crystal; case; method; remark; one-third of the trace of the ¹⁷O hyperfine tensor [MHz]; ¹⁷O hyperfine principal value (smallest in magnitude) [MHz]; principal value of A(¹⁷O) with the second-largest magnitude [MHz]; principal value of A(¹⁷O) with the largest magnitude [MHz]
InGaZnO4 (amorphous, low density, 4.75 g/cm³); "O atom (neighbours In at 2.04 Å (which has 4 O), In at 2.13 Å (5 O), In at 2.18 Å (6 O); 3.41 Å from the defect) at an O vacancy (charge +1; the missing O was bonded to 3 In; nearest metals In at 2.1 Å, In at 2.3 Å, In at 2.5 Å, Ga at 3.2 Å and Zn at 3.6 Å)"; LAK on r2SCAN geometries; "not checked against measurements; a learned potential made the glass; it may ionize in a larger cell; this form is never the stable one in HSE06"; -53.5; -49.2; -49.4; -62.0